First-principles data

HSE06 with spin-orbit coupling where it matters, averaged at 300 K, over all directions predicts that Ag2SrSiS4 (I222) has an avg. mh* at the HSE06 level of 0.42 m₀.